{"formula": "W2Mo3S5Se5", "sg": "Cm", "case": "neutral Se vacancy (site 5 of 5), 30-atom cell, from the pure elements", "xc": "PET-OMat-S+D3(BJ) (machine-learned potential)", "formation energy [eV]": 2.99}
{"formula": "Sr₂PdCu₃Sn₄", "sg": "P4̄m2, no. 115", "case": "neutral Pd_Sn (site 2 of 3), 30-atom supercell, referenced to the pure elements", "xc": "OFR2", "remark": "doubtful: it includes the strain energy of another functional's geometry", "formation energy [eV]": 0.16}
{"formula": "Cs₂LiPO₄", "sg": "Cmc2₁, no. 36", "case": "neutral Vac_Li, 32-atom supercell, referenced to the pure elements", "xc": "DFT (PBEsol)", "formation energy [eV]": 4.62}
{"formula": "Hf₂STe₃", "sg": "C2/m, no. 12", "case": "neutral Vac_S, 36-atom supercell, referenced to the pure elements", "xc": "r2SCAN+D3(BJ)", "formation energy [eV]": 4.21}
{"formula": "Ge₂Sb₄SeTe₇", "sg": "Pm, no. 6", "case": "neutral Se_Sb (site 1 of 4), 28-atom supercell, referenced to the pure elements", "xc": "DFT (r2SCAN)", "remark": "doubtful: it includes the strain energy of another functional's geometry", "formation energy [eV]": 0.77}
{"formula": "Mg2CdO3", "sg": "Cc", "case": "neutral Mg vacancy (site 2 of 2), 36-atom cell, from the pure elements", "xc": "SevenNet-l3i5 (machine-learned potential)", "formation energy [eV]": 7.63}
{"formula": "Sn₂Pt₂S₇Te", "sg": "Cm, no. 8", "case": "neutral Vac_S (site 3 of 5), 24-atom supercell, referenced to the pure elements", "xc": "mBEEF", "remark": "doubtful: it includes the strain energy of another functional's geometry", "formation energy [eV]": 1.66}
{"formula": "TiRh₄Al₃", "sg": "P4/mmm, no. 123", "case": "neutral Ti_Al (site 2 of 3), 32-atom supercell, referenced to the pure elements", "xc": "r2SCAN+rVV10", "formation energy [eV]": 1.05}
{"formula": "Al₂AsBi", "sg": "I4̄2d, no. 122", "case": "neutral As_Al, 32-atom supercell, referenced to the pure elements", "xc": "PET-OMat-S (machine-learned potential)", "formation energy [eV]": 1.30}
{"formula": "In₄GaNAs₄", "sg": "I4̄, no. 82", "case": "neutral Vac_In, 30-atom supercell, referenced to the pure elements", "xc": "DFT (LDA)", "remark": "doubtful: it includes the strain energy of another functional's geometry", "formation energy [eV]": 3.95}
{"formula": "B₂AsP", "sg": "P4̄m2, no. 115", "case": "neutral As_B, 32-atom supercell, referenced to the pure elements", "xc": "MACE-MPA-0 (machine-learned potential)", "formation energy [eV]": 2.64}
{"formula": "Ba₈Sr₂Ca", "sg": "P1̄, no. 2", "case": "neutral Vac_Ba (next to 7 Ba and 1 Sr), 33-atom supercell, referenced to the pure elements", "xc": "AM05", "remark": "doubtful: it includes the strain energy of another functional's geometry", "formation energy [eV]": 2.17}
{"formula": "Pd₅HgSe", "sg": "P4/mmm, no. 123", "case": "neutral Vac_Hg, 28-atom supercell, referenced to the pure elements", "xc": "DFT (PBEsol)", "formation energy [eV]": 2.44}
{"formula": "TaTi5C4Si2", "sg": "P-3m1", "case": "neutral Ta vacancy, 48-atom cell, from the pure elements", "xc": "hybrid DFT (HSE06)", "remark": "doubtful: it includes the strain energy of another functional's geometry", "formation energy [eV]": 6.08}
{"formula": "Cs2IrClBr5", "sg": "I4mm", "case": "neutral Cs vacancy, 36-atom cell, from the pure elements", "xc": "optB86b-vdW", "remark": "doubtful: it includes the strain energy of another functional's geometry", "formation energy [eV]": 4.99}
{"formula": "NaSr2InBr6", "sg": "R3", "case": "neutral Br vacancy (site 1 of 2), 30-atom cell, from the pure elements", "xc": "DFT (PBEsol)", "formation energy [eV]": 3.87}
{"formula": "Zr₃RuZn₂", "sg": "P3̄m1, no. 164", "case": "neutral Zn_Ru, 36-atom supercell, referenced to the pure elements", "xc": "r2SCAN+SOC", "remark": "doubtful: it includes the strain energy of another functional's geometry", "formation energy [eV]": 0.40}
{"formula": "Ca₂SnGeSe₄", "sg": "P2/m, no. 10", "case": "neutral Vac_Se (next to 3 Ca, 2 Ge and 1 Sn), 32-atom supercell, referenced to the pure elements", "xc": "PET-OMat-S (machine-learned potential)", "formation energy [eV]": 2.94}
{"formula": "MgMnBi2S4Br2", "sg": "C2/m", "case": "neutral Br-on-S antisite (3-fold site), 30-atom cell, from the pure elements", "xc": "hybrid DFT (HSE06)", "remark": "not the ground state; doubtful: it includes the strain energy of another functional's geometry", "formation energy [eV]": 0.86}
{"formula": "Ti2WMoS8", "sg": "Imm2", "case": "neutral S vacancy (site 1 of 4), 24-atom cell, from the pure elements", "xc": "r2SCAN+D3(BJ)", "formation energy [eV]": 3.72}
{"formula": "HgMgTe₂", "sg": "R3m, no. 160", "case": "neutral Te_Hg, 28-atom supercell, referenced to the pure elements", "xc": "WC", "remark": "doubtful: it includes the strain energy of another functional's geometry", "formation energy [eV]": 1.39}
{"formula": "NaAlP₂S₆", "sg": "Fdd2, no. 43", "case": "neutral Vac_Al, 40-atom supercell, referenced to the pure elements", "xc": "DFT (LDA)", "remark": "doubtful: it includes the strain energy of another functional's geometry", "formation energy [eV]": 5.71}
{"formula": "Dion–Jacobson CsBa₂Nb₃O₁₀", "case": "neutral Vac_O (site 4 of 4), 32-atom supercell, referenced to the pure elements", "xc": "SOGGA11", "remark": "doubtful: it includes the strain energy of another functional's geometry", "formation energy [eV]": 5.02}
{"formula": "Sr3LaPt8", "sg": "Cm", "case": "neutral La-on-Sr antisite (next to 1 La, 12 Pt and 3 Sr), 36-atom cell, from the pure elements", "xc": "DFT (PBEsol)", "formation energy [eV]": -0.72}